Simulation summary

| compound | system | theory | remark | result |
|---|---|---|---|---|
| amorphous-phase Ga2O3 | O atom (bonded to 3 Ga; 3.83 Å from the defect) at an O vacancy (charge +2; the missing O was bonded to 4 Ga; nearest metals Ga at 2.1 Å, Ga at 2.2 Å, Ga at 2.3 Å, Ga at 2.4 Å and Ga at 3.3 Å) | LAK on r2SCAN geometries | such values missed their lab check; a learned potential made the glass | electric quadrupole coupling constant C_Q of the O-17 nucleus 5.18 MHz |
| low-density a-InGaZnO4 (ρ = 5.53 g/cm³) | O atom (bonded to 2 In and 1 Ga at 1.90 to 2.18 Å), sample 6, generated by quenching, no defect introduced | LAK on r2SCAN geometries | such values missed their lab check; a learned potential made the glass | electric quadrupole coupling constant C_Q of the O-17 nucleus 5.19 MHz |
| amorphous In-Ga-Zn oxide (In:Ga:Zn = 1:1:2) | O atom (bonded to 1 Ga and 2 Zn at 1.85 to 1.97 Å), defect-free, quenched sample 1 | r2SCAN with semicore states | such values missed their lab check; a learned potential made the glass; the sign means little, as η is near 1 | electric quadrupole coupling constant C_Q of the O-17 nucleus 4.10 MHz |
| amorphous In-Ga-Zn-O (In:Ga:Zn = 3:1:2) | O atom (bonded to 2 In and 2 Zn; 3.08 Å from the defect) at an O vacancy (charge 0; the missing O was bonded to 1 In, 1 Ga and 2 Zn; nearest metals Ga at 1.8 Å, Zn at 1.9 Å, Zn at 2.4 Å, In at 2.5 Å and In at 3.4 Å) | LAK on r2SCAN geometries | such values missed their lab check; a learned potential made the glass | electric quadrupole coupling constant C_Q of the O-17 nucleus 2.04 MHz |
| amorphous indium-gallium oxide (1:1 In:Ga) | O atom (bonded to 2 In and 2 Ga; 3.86 Å from the defect) at interstitial H (charge +1; as a hydroxyl; nearest metals In at 2.6 Å, In at 2.7 Å, In at 2.7 Å, In at 3.0 Å and Ga at 3.0 Å) | HSE06 on r2SCAN geometries | such values missed their lab check; a learned potential made the glass; includes a lasting rearrangement of the glass | electric quadrupole coupling constant C_Q of the O-17 nucleus -2.16 MHz |
| amorphous In-Ga-Zn oxide (In:Ga:Zn = 2:2:1) | O atom (of a hydroxyl; neighbours Ga at 2.06 Å (which has 5 O), Zn at 2.09 Å (5 O), Zn at 2.10 Å (4 O); H at 0.992 Å; 0.99 Å from the defect) at interstitial H (charge -1; as a hydroxyl; nearest metals Zn at 2.5 Å, Ga at 2.5 Å, In at 2.8 Å, Zn at 2.8 Å and In at 3.0 Å) | LAK on r2SCAN geometries | such values missed their lab check; a learned potential made the glass; metals trap two of the electrons, and in HSE06 such forms are almost never as stable as charge +1 | electric quadrupole coupling constant C_Q of the O-17 nucleus -4.67 MHz; asymmetry parameter of the nuclear quadrupole interaction 0.29 |
| amorphous In-Ga-Zn oxide (In:Ga:Zn = 1:1:4) | O atom (bonded to 1 Ga and 2 Zn; 3.58 Å from the defect) at an O vacancy (charge 0; the missing O was bonded to 1 In and 3 Zn; nearest metals Zn at 1.5 Å, Zn at 1.7 Å, In at 1.9 Å, Zn at 2.5 Å and Zn at 3.6 Å) | LAK on r2SCAN geometries | such values missed their lab check; a learned potential made the glass; the sign means little, as η is near 1 | electric quadrupole coupling constant C_Q of the O-17 nucleus -4.39 MHz |
| amorphous In-Ga-Zn-O (In:Ga:Zn = 2:3:1) | O atom (of a hydroxyl; neighbours Ga at 2.01 Å (which has 5 O), Zn at 2.05 Å (5 O), Ga at 2.14 Å (5 O); H at 1.000 Å; 1.0 Å from the defect) at interstitial H (charge -1; as a hydroxyl; nearest metals Zn at 2.5 Å, Ga at 2.5 Å, Ga at 2.6 Å, Ga at 2.8 Å and Ga at 3.2 Å) | HSE06 on r2SCAN geometries | such values missed their lab check; a learned potential made the glass; metals trap two of the electrons, and in HSE06 such forms are almost never as stable as charge +1 | electric quadrupole coupling constant C_Q of the O-17 nucleus -4.79 MHz; asymmetry parameter of the nuclear quadrupole interaction 0.67 |
| amorphous In-Ga-Zn-O (In:Ga:Zn = 5:1:3) | O atom (bonded to 3 In; to 3 In and 1 Ga without the defect; 3.22 Å from the defect) at an O vacancy holding two H (charge +2; as one H on metal and a hydroxyl; the missing O was bonded to 3 In and 1 Zn; nearest metals In at 2.1 Å, In at 2.1 Å, In at 2.6 Å, Zn at 2.7 Å and In at 3.6 Å) | r²SCAN | such values missed their lab check; a learned potential made the glass; includes a lasting rearrangement of the glass | electric quadrupole coupling constant C_Q of the O-17 nucleus 2.53 MHz; asymmetry parameter of the nuclear quadrupole interaction 0.78 |
| amorphous In-Ga-Zn oxide (In:Ga:Zn = 2:1:2) | O atom (bonded to 2 In and 1 Zn; 3.57 Å from the defect) at interstitial H (charge +1; as a hydroxyl; nearest metals Zn at 2.4 Å, Zn at 2.5 Å, In at 2.8 Å, Ga at 3.0 Å and In at 3.1 Å) | r²SCAN | such values missed their lab check; a learned potential made the glass | electric quadrupole coupling constant C_Q of the O-17 nucleus -5.85 MHz; asymmetry parameter of the nuclear quadrupole interaction 0.81 |
| amorphous In-Ga-Zn-O (In:Ga:Zn = 4:1:1) | O atom (neighbours Ga at 1.93 Å (which has 5 O), In at 2.12 Å (6 O), In at 2.27 Å (6 O), In at 2.58 Å (6 O); 2.44 Å from the defect) at interstitial H (charge -1; as H on metal; nearest metals In at 1.9 Å, In at 2.2 Å, In at 2.5 Å, In at 2.6 Å and Zn at 3.2 Å) | LAK on r2SCAN geometries | such values missed their lab check; a learned potential made the glass; usually not the lowest form at this charge; includes a lasting rearrangement of the glass | electric quadrupole coupling constant C_Q of the O-17 nucleus -2.23 MHz; asymmetry parameter of the nuclear quadrupole interaction 0.43 |
| amorphous gallium-zinc oxide (1:2 Ga:Zn) | O atom (bonded to 1 Ga and 3 Zn; 3.69 Å from the defect) at interstitial H (charge +1; as a hydroxyl; nearest metals Zn at 2.5 Å, Zn at 2.5 Å, Zn at 2.7 Å, Zn at 2.9 Å and Zn at 3.2 Å) | r²SCAN | such values missed their lab check; a learned potential made the glass; includes a lasting rearrangement of the glass | electric quadrupole coupling constant C_Q of the O-17 nucleus -1.77 MHz; asymmetry parameter of the nuclear quadrupole interaction 0.72 |
| amorphous In-Ga-Zn-O (In:Ga:Zn = 5:1:6) | O atom (bonded to 2 In and 1 Ga; 3.64 Å from the defect) at interstitial H (charge -1; as a hydroxyl; nearest metals Zn at 2.5 Å, In at 2.6 Å, In at 2.6 Å, Ga at 2.7 Å and Zn at 2.9 Å) | HSE06 on r2SCAN geometries | such values missed their lab check; a learned potential made the glass; it may ionize in a larger cell; metals trap two of the electrons, and in HSE06 such forms are almost never as stable as charge +1 | electric quadrupole coupling constant C_Q of the O-17 nucleus 4.95 MHz |
| amorphous Ga-Zn oxide (Ga:Zn = 5:1) | O atom (bonded to 3 Ga; 3.44 Å from the defect) at interstitial H (charge +1; as a hydroxyl; nearest metals Ga at 2.5 Å, Ga at 2.5 Å, Zn at 2.6 Å, Zn at 2.9 Å and Ga at 3.1 Å) | r²SCAN | such values missed their lab check; a learned potential made the glass | electric quadrupole coupling constant C_Q of the O-17 nucleus 5.94 MHz; asymmetry parameter of the nuclear quadrupole interaction 0.26 |
| amorphous gallium-zinc oxide (1:1 Ga:Zn) | O atom (bonded to 2 Ga and 1 Zn; to 2 Ga and 2 Zn without the defect; 3.58 Å from the defect) at interstitial H (charge -1; as a hydroxyl; nearest metals Ga at 2.4 Å, Zn at 2.4 Å, Zn at 2.7 Å, Zn at 3.1 Å and Zn at 3.2 Å) | HSE06 on r2SCAN geometries | such values missed their lab check; a learned potential made the glass; metals trap two of the electrons, and in HSE06 such forms are almost never as stable as charge +1; includes a lasting rearrangement of the glass | electric quadrupole coupling constant C_Q of the O-17 nucleus 4.40 MHz |
| amorphous In-Ga-Zn oxide (In:Ga:Zn = 1:2:1) | O atom (bonded to 1 In and 2 Ga; 3.25 Å from the defect) (the lower in coupling of 2 such) at an O vacancy (charge +2; the missing O was bonded to 2 In and 1 Ga; nearest metals Ga at 2.0 Å, In at 2.0 Å, In at 2.9 Å, In at 3.4 Å and Ga at 3.5 Å) | r²SCAN | such values missed their lab check; a learned potential made the glass; includes a lasting rearrangement of the glass | electric quadrupole coupling constant C_Q of the O-17 nucleus 5.82 MHz; asymmetry parameter of the nuclear quadrupole interaction 0.45 |
| amorphous In-Ga-Zn-O (In:Ga:Zn = 1:3:6) | O atom (bonded to 1 Ga and 3 Zn at 1.88 to 2.17 Å), sample 4, generated by quenching, no defect introduced | r²SCAN | such values missed their lab check; a learned potential made the glass | electric quadrupole coupling constant C_Q of the O-17 nucleus 3.46 MHz; asymmetry parameter of the nuclear quadrupole interaction 0.52 |
| amorphous-phase In2O3 | O atom (bonded to 4 In; 3.63 Å from the defect) at an O vacancy holding two H (charge +2; as one H on metal and a hydroxyl; the missing O was bonded to 4 In; nearest metals In at 2.0 Å, In at 2.3 Å, In at 2.4 Å, In at 3.0 Å and In at 3.7 Å) | LAK on r2SCAN geometries | such values missed their lab check; a learned potential made the glass | electric quadrupole coupling constant C_Q of the O-17 nucleus 1.47 MHz |
| amorphous In-Ga-Zn-O (In:Ga:Zn = 1:3:2) | O atom (bonded to 1 In, 1 Ga and 1 Zn; to 1 In, 1 Ga and 2 Zn without the defect; 2.53 Å from the defect) at an O vacancy holding one H (charge +1; as H on metal; the missing O was bonded to 2 In, 1 Ga and 1 Zn; nearest metals In at 2.1 Å, In at 2.2 Å, Ga at 2.2 Å, Zn at 2.6 Å and Zn at 3.6 Å) | HSE06 on r2SCAN geometries | such values missed their lab check; a learned potential made the glass | electric quadrupole coupling constant C_Q of the O-17 nucleus 4.31 MHz |
| amorphous In-Ga-Zn-O (In:Ga:Zn = 10:1:1) | O atom (bonded to 4 In; 3.34 Å from the defect) at an O vacancy holding one H (charge +1; as H on metal; the missing O was bonded to 3 In; nearest metals In at 1.9 Å, In at 2.2 Å, In at 2.8 Å, In at 3.3 Å and In at 3.6 Å) | LAK on r2SCAN geometries | such values missed their lab check; a learned potential made the glass; the sign means little, as η is near 1 | electric quadrupole coupling constant C_Q of the O-17 nucleus -2.05 MHz |
| amorphous indium-zinc oxide (1:5 In:Zn) | O atom (bonded to 1 In and 3 Zn at 1.94 to 2.21 Å), sample 1, generated by quenching, no defect introduced | r2SCAN with semicore states | such values missed their lab check; a learned potential made the glass | electric quadrupole coupling constant C_Q of the O-17 nucleus -2.29 MHz |
| amorphous indium-gallium oxide (1:2 In:Ga) | O atom (bonded to 3 Ga; 3.25 Å from the defect) at an O vacancy (charge 0; the missing O was bonded to 1 In and 2 Ga; nearest metals Ga at 1.6 Å, Ga at 1.7 Å, In at 2.2 Å, In at 3.3 Å and Ga at 3.5 Å) | r²SCAN | such values missed their lab check; a learned potential made the glass | electric quadrupole coupling constant C_Q of the O-17 nucleus 6.28 MHz; asymmetry parameter of the nuclear quadrupole interaction 0.22 |
| amorphous indium-zinc oxide (1:3 In:Zn) | O atom (bonded to 1 In and 3 Zn; 2.87 Å from the defect) at an O vacancy (charge +2; the missing O was bonded to 1 In and 3 Zn; nearest metals In at 2.1 Å, Zn at 2.3 Å, Zn at 2.7 Å, Zn at 3.1 Å and Zn at 3.2 Å) | r²SCAN | such values missed their lab check; a learned potential made the glass | electric quadrupole coupling constant C_Q of the O-17 nucleus 4.49 MHz; asymmetry parameter of the nuclear quadrupole interaction 0.61 |
| amorphous indium-zinc oxide (5:1 In:Zn) | O atom (bonded to 3 In; to 4 In without the defect; 3.07 Å from the defect) at an O vacancy (charge +2; the missing O was bonded to 3 In; nearest metals In at 2.0 Å, In at 2.3 Å, In at 2.7 Å, In at 3.2 Å and In at 3.3 Å) | r²SCAN | such values missed their lab check; a learned potential made the glass; the sign means little, as η is near 1 | electric quadrupole coupling constant C_Q of the O-17 nucleus -2.06 MHz; asymmetry parameter of the nuclear quadrupole interaction 0.98 |
| amorphous In-Ga-Zn oxide (In:Ga:Zn = 1:4:1) | O atom (bonded to 3 Ga; 2.94 Å from the defect) at an O vacancy holding one H (charge +1; as H on metal; the missing O was bonded to 3 Ga; nearest metals Ga at 1.8 Å, Ga at 2.0 Å, Ga at 2.2 Å, Ga at 3.1 Å and Zn at 3.1 Å) | r²SCAN | such values missed their lab check; a learned potential made the glass | electric quadrupole coupling constant C_Q of the O-17 nucleus 5.09 MHz; asymmetry parameter of the nuclear quadrupole interaction 0.68 |
| amorphous In-Ga-Zn oxide (In:Ga:Zn = 3:2:1) | O atom (of a hydroxyl; neighbours In at 2.10 Å (which has 5 O), Zn at 2.17 Å (5 O), In at 2.41 Å (4 O); H at 0.979 Å; 0.98 Å from the defect) at interstitial H (charge -1; as a hydroxyl; nearest metals Zn at 2.3 Å, In at 2.5 Å, Ga at 2.6 Å, In at 2.8 Å and In at 3.4 Å) | LAK on r2SCAN geometries | such values missed their lab check; a learned potential made the glass; it may ionize in a larger cell; metals trap two of the electrons, and in HSE06 such forms are almost never as stable as charge +1 | electric quadrupole coupling constant C_Q of the O-17 nucleus -5.42 MHz; asymmetry parameter of the nuclear quadrupole interaction 0.39 |
| amorphous In-Ga oxide (In:Ga = 2:1) | O atom (bonded to 3 In and 1 Ga; 2.89 Å from the defect) at an O vacancy holding one H (charge -1; as H on metal; the missing O was bonded to 2 In and 1 Ga; nearest metals In at 1.8 Å, In at 2.2 Å, Ga at 2.9 Å, Ga at 3.2 Å and Ga at 3.2 Å) | HSE06 on r2SCAN geometries | such values missed their lab check; a learned potential made the glass; it may ionize in a larger cell; metals trap two of the electrons, and in HSE06 such forms are almost never as stable as charge +1 | electric quadrupole coupling constant C_Q of the O-17 nucleus -3.75 MHz |
| amorphous In-Ga-Zn oxide (In:Ga:Zn = 3:1:1) | O atom (bonded to 3 In and 1 Ga; 3.77 Å from the defect) at interstitial H (charge +1; as a hydroxyl; nearest metals Zn at 2.4 Å, In at 2.6 Å, Ga at 2.7 Å, In at 3.1 Å and In at 3.1 Å) | r²SCAN | such values missed their lab check; a learned potential made the glass | electric quadrupole coupling constant C_Q of the O-17 nucleus 2.72 MHz; asymmetry parameter of the nuclear quadrupole interaction 0.35 |
| amorphous indium-zinc oxide (1:2 In:Zn) | O atom (bonded to 5 Zn at 2.02 to 2.26 Å), sample 2, generated by quenching, no defect introduced | r²SCAN | such values missed their lab check; a learned potential made the glass | electric quadrupole coupling constant C_Q of the O-17 nucleus 1.98 MHz; asymmetry parameter of the nuclear quadrupole interaction 0.55 |
| amorphous In-Ga-Zn oxide (In:Ga:Zn = 4:2:3) | O atom (bonded to 1 Ga and 2 Zn; 3.69 Å from the defect) at interstitial H (charge -1; as a hydroxyl; nearest metals Zn at 2.4 Å, Zn at 2.4 Å, Ga at 2.5 Å, Zn at 2.6 Å and Ga at 2.8 Å) | LAK on r2SCAN geometries | such values missed their lab check; a learned potential made the glass; it may ionize in a larger cell; metals trap two of the electrons, and in HSE06 such forms are almost never as stable as charge +1 | electric quadrupole coupling constant C_Q of the O-17 nucleus 3.68 MHz |
| amorphous In-Zn oxide (In:Zn = 2:1) | O atom (bonded to 4 In; 3.42 Å from the defect) at interstitial H (charge -1; as a hydroxyl; nearest metals In at 2.3 Å, Zn at 2.3 Å, In at 2.4 Å, In at 2.5 Å and In at 2.9 Å) | LAK on r2SCAN geometries | such values missed their lab check; a learned potential made the glass; it may ionize in a larger cell; metals trap two of the electrons, and in HSE06 such forms are almost never as stable as charge +1; includes a lasting rearrangement of the glass | electric quadrupole coupling constant C_Q of the O-17 nucleus -2.16 MHz |
| amorphous In-Ga-Zn-O (In:Ga:Zn = 2:1:1) | O atom (bonded to 3 In and 1 Ga; 3.07 Å from the defect) at interstitial H (charge +1; as a hydroxyl; nearest metals Zn at 2.4 Å, Ga at 2.5 Å, In at 2.7 Å, Zn at 2.8 Å and Ga at 3.1 Å) | HSE06 on r2SCAN geometries | such values missed their lab check; a learned potential made the glass | electric quadrupole coupling constant C_Q of the O-17 nucleus 3.48 MHz |